Simulation summary

When a Ge-on-Zr substitution (Ge_Zr) in baddeleyite (ZrO2) (net spin 1 μB at charge +1 and 0 μB at charge 0) is calculated with DD-r²SCAN (remark: the host also self-traps holes; from an extrapolated curve; such barriers missed their lab check, and real ones can be far lower), the classical thermal barrier for hole capture from the 1D configuration-coordinate model, starting charge state 0 is 0.00 eV and the nonradiative hole capture barrier in the Marcus approximation, charge state 0 before capture is 0.01 eV.
When a freestanding HfO2 membrane with (101) faces and 5 cation layers, derived from the monoclinic P21/c polymorph (bare) is calculated with one-shot HSE06 on r²SCAN+rVV10 orbitals and geometries (remark: not checked against measurements), the surface energy γ (mean of both faces) is 1.67 J m⁻² and the E − E(bulk monoclinic P21/c) is 850.5 meV per cation.
When an O atom (bonded to C, and to Al of the surface; one of 2 alike) of intact adsorbed CoCp(CO)2 on pristine (0001) facet of α-phase Al2O3 (coverage 0.73 per nm²) is calculated with r²SCAN ΔSCF on r²SCAN+rVV10 geometries (remark: its lab check passed, but had no case like this), the O 1s CLS in the initial-state approximation, relative to the substrate peak is 4.49 eV.
We ran rev-vdW-DF2 on a stack of MoS2, MoS2 and WS2 (bottom to top) in AbA BcB CaC stacking (sites lettered from the bottom, anions in capitals, strained to a common lattice) (remark: not checked against measurements) and found that its perpendicular separation of neighbouring atomic planes across the gap between layers 1 and 2 from the bottom is 3.017 Å and its perpendicular separation of neighbouring atomic planes across the gap between layers 2 and 3 from the bottom is 3.038 Å.
When a K-on-Ga substitution (K_Ga) in α-GaN (charge -2, no free-carrier scattering, 1e20 defects/cm³, averaged over directions) is calculated with PBEsol (partly with r²SCAN force constants) + T-matrix and Boltzmann transport (remark: the same calculation in r2SCAN missed its lab check on dopants that give free carriers; the defect's scattering is probably a little low), the κph at room temperature for a 20 nm phonon-boundary scattering length is 15.1 W/(m K), the κph at room temperature for a 100 nm phonon-boundary scattering length is 31.2 W/(m K) and the κph at room temperature for a 1000 nm phonon-boundary scattering length is 53.3 W/(m K).
When the N self-interstitial (N_i) in beta-Si3N4 (in its lowest form at each charge) is calculated with r²SCAN (remark: not checked against measurements), the relaxation volume at charge +1, Fermi level at the top of the valence band is 11.8 Å3, the relaxation volume ΔV_rel of the +1 charge state, Fermi energy at the conduction band edge is 14.1 Å3, the biaxial strain coefficient of the formation energy ((001) plane, tensile strain positive) in charge state +1, Fermi energy at the valence-band maximum is -422 meV/%, the rate of change of the formation energy with uniaxial-stress tensile strain along [100], q = +1, Fermi energy at the valence band edge, lowest value over orientations is -161 meV/% and the maximum strain derivative of the defect formation energy over orientations, uniaxial tension along [100], charge state +1, Fermi level at the VBM is -52 meV/%.
When an F atom (bonded to Ti of the surface) of adsorbed atomic F on TiN(111), with a full layer of O in the places of the next N, and H on one O in three (coverage 1.08 per nm²) is calculated with r²SCAN on r²SCAN+rVV10 geometries (remark: an idealized termination; a bond of the surface opens), the Bader charge on F in the ground state is -0.65 e.
When a 2-QL In2S3 film (α-In2Se3 prototype) with AcBbA–BcCaB stacking and a tetrahedral–tetrahedral interface (sites lettered from the bottom, anions in capitals) is calculated with rev-vdW-DF2 with spin-orbit coupling (remark: not checked against measurements; a layer's own planes slip at some shifts, so it may keep its form only by symmetry), the atom-averaged electrostatic potential of the upper layer minus that of the lower layer is 9.9 mV.
When Pca2₁ ZrO2 with 18.8% Ti on the cation sites (stress-free, one quasi-random Zr26Ti6O64 cell, single domain, axis 1 the long one and 3 along the polarization as counted from fluorite) is calculated with DFT-LDA (remark: not checked against measurements), the stiffness tensor element c11 is 332 GPa, the stiffness tensor element c22 is 372 GPa, the stiffness tensor element c33 is 357 GPa, the stiffness tensor element c23 is 116 GPa, the stiffness tensor element c13 is 89 GPa and the stiffness tensor element c12 is 125 GPa.
We ran HSE06 ΔSCF on an O atom (bonded to 2 Ga at 1.87 to 1.96 Å and 1 In at 2.24 Å; 2.7 Å from the defect's centre; 2.5 Å into the amorphous InGa3Zn2O8 from the interface) at an O vacancy (charge 0; 2.5 Å into the amorphous InGa3Zn2O8 from the interface) in a stack of a-HfO2 on a-InGa3Zn2O8 (remark: atoms' shifts narrowly missed their lab check; one small model of the interface) and found that its O 1s binding energy shift relative to the average inside the defect-free amorphous InGa3Zn2O8 is -0.41 eV.
When Ta(CH3O)3(NH2) adsorbed on the N-terminated (10-11) surface of ε-TaN is calculated with rev-vdW-DF2, the d_min(Ta–N), adsorbate Ta to surface N is 2.19 Å, the shortest Ta-Ta bond length at the adsorbate/surface interface is 2.78 Å, the d_min(O–Ta), adsorbate O to surface Ta is 2.09 Å, the d_min(N–Ta), adsorbate N to surface Ta is 2.19 Å, the d_max(Ta-O) within the adsorbate is 2.18 Å and the d_max(C-O) within the adsorbate is 1.44 Å.
We ran r²SCAN-D4//ωB97X-D3(BJ) on the gas-phase dissociative ionization e⁻ + Se(SiMe3)2 → Se(SiMe3)⁺ + SiMe3 + 2 e⁻ (remark: not checked against measurements) and found that its thermodynamic energy threshold E_thr at 0 K is 11.79 eV.